Computed values

rhombohedral Y₅SiP₃ in R3m, no. 160; HSE; atomic volume: 25.1 Å³/atom
orthorhombic HfZrSnO₆ in Pna2₁, no. 33; r2SCAN+rVV10; enthalpy of formation: -3.17 eV per atom
HfZn3 in P63/mmc, (11-20) surface; r²SCAN; surface energy: 1.48 J/m2
cubic tricalcium dinitride(332) in Ia-3, no. 206; r²SCAN (remark: may be polar); surface energy: 0.89 J/m2
CrTi2O6 in I41md; r2SCAN+U; atomic volume: 10.2 Å³/atom
SiO2 in C2/m; HSE; computed VBM–CBM gap: 7.56 eV; vs lab value: SiO2 (amorphous, fused silica): band gap 9.0 eV (298 K)
cubic NaIn₄SnSb₃ in P-43m, no. 215; r2SCAN+rVV10; enthalpy of formation: -0.20 eV per atom
monoclinic W₃O₅ in C2/m, no. 12; r²SCAN; volumetric mass density: 10.57 g/cc; formation energy ΔEcp relative to the most competing phases: 140 meV atom⁻¹; cohesive energy Ec: 6.59 eV per atom; D(EF): 0.24 per eV per atom
monoclinic NiCu₂GeP₄ in P2₁, no. 4; r2SCAN+rVV10; enthalpy of formation: -0.18 eV per atom
SrNi4Si in P42/mnm; r²SCAN; volumetric mass density: 6.33 g/cc; formation energy ΔEcp relative to the most competing phases: 95 meV atom⁻¹; cohesive energy Ec: 4.42 eV per atom; D(EF): 0.58 per eV per atom
monoclinic manganese(III) oxyhydroxide in Cc, no. 9; a test of r2SCAN+U's magnetic order (no splitting calculated); average altermagnetic spin splitting (HSE06): 0.000 eV
TiTa7Fe4Ir6Sn8 in R3m; r2SCAN+DMFT at 600 K with a fixed double counting, paramagnetic; PM-state E_gap (DMFT): 0.0 eV; maximum DMFT instantaneous local moment √⟨m_z²⟩: 1.89 μB; largest screened local moment along one axis from paramagnetic DMFT: 1.14 μB
Y2O2(O2) in P21/c; r2SCANh; computed VBM–CBM gap: 5.36 eV
monoclinic YNiNbO₅ in Pc, no. 7; r2SCAN+U; enthalpy of formation: -2.90 eV per atom
hexagonal YMO in P6₃cm, no. 185; r²SCAN; volumetric mass density: 5.16 g/cc; formation energy ΔEcp relative to the most competing phases: -28 meV atom⁻¹; cohesive energy Ec: 6.21 eV per atom; vs lab value: density 5.14 g/cm³ (hexagonal, single crystal)
MnCoNiAl in Pmmm; r²SCAN; enthalpy of formation: -0.46 eV per atom
orthorhombic Hf₂Nb₂Fe₄Ge₃Si₄ in Cmm2, no. 35; PBEsol+DMFT at 600 K with a fixed double counting, paramagnetic; PM-state E_gap (DMFT): 0.0 eV; ratio of the DMFT effective mass to the band mass: 2.70; DMFT Sommerfeld coefficient Cel/T per formula unit: 128.7 mJ/(mol K²); maximum DMFT instantaneous local moment √⟨m_z²⟩: 2.14 μB; largest screened local moment along one axis from paramagnetic DMFT: 1.40 μB
CuVO4 in P21/m; r2SCAN+U; maximum local magnetic moment: 0.99 μB; saturation magnetic polarisation Js: 0.00 T; lowest energy among non-FM spin configurations, referenced to FM: -3.7 meV per magnetic atom
orthorhombic GaSnO₂ in Pna2₁, no. 33; r2SCAN+rVV10; net spin moment: 0.00 μB per atom
1T-vanadium(IV) sulfide; r2SCAN+rVV10 (remark: the magnetic order is undecided); maximum local magnetic moment: 1.04 μB; saturation magnetic polarisation Js: 0.22 T; unsigned degree of spin polarisation at EF: 63 %; lowest energy among non-FM spin configurations, referenced to FM: 2.9 meV per magnetic atom
triclinic AlCO₄ in P-1, no. 2; r2SCAN+rVV10; atomic volume: 11.4 Å³/atom
rhombohedral Li₆Mn₂ON₂S in R3m, no. 160; r²SCAN; maximum local magnetic moment: 3.48 μB; saturation magnetic polarisation Js: 0.00 T; lowest energy among non-FM spin configurations, referenced to FM: -606 meV per magnetic atom
hexagonal AgNbS₂ in P6₃/mmc, no. 194; r2SCAN+rVV10; atomic volume: 18.9 Å³/atom
monoclinic CuGaAl₂O₅ in P2₁/m, no. 11; r²SCAN; net spin moment: 0.00 μB per atom